DFT results

Formula & Symmetry & System & Functional & Remark & Result \\
\hline
rhombohedral MnAuC$_2$O$_6$ & No. 148 & - & PW91 & - & volume 11.3 Å³ per atom \\
orthorhombic H & No. 65 & shear strain of +0.75% between the [010] and [100] directions & rSCAN & - & mean electron mass 0.78 electron masses \\
orthorhombic ZnMgO$_2$ & No. 31 & -1.6% axial strain in the [001] direction & DFT (PBE) & - & volume 12.2 Å³ per atom \\
tetragonal MoWO$_6$ & No. 129 & biaxial ε$_∥$ = +1%, (110) plane & DFT (PBEsol) & without LO-TO splitting & top optical phonon 1028 cm⁻¹ \\
rhombohedral HfSi$_5$N$_8$ & No. 166 & - & DFT (PBE) & - & bulk modulus 249 GPa \\
NiAgCu2 & I-4m2 & +2.4% uniaxial strain along [110] & DFT-LDA & - & volume 12.1 Å³ per atom \\
L12-ordered CuAu$_3$ & - & - & EAM (force field) & - & shear modulus (Hill average) 37.80 GPa; Young's modulus (Hill average) 105.0 GPa; elastic constant C11 185.5 GPa; elastic constant C12 143.3 GPa; elastic constant C44 55.83 GPa; Poisson's ratio (Hill average) 0.389 \\
Fe4CoNi & Pm & - & DFT (PBEsol) & - & net moment 2.04 μB per atom \\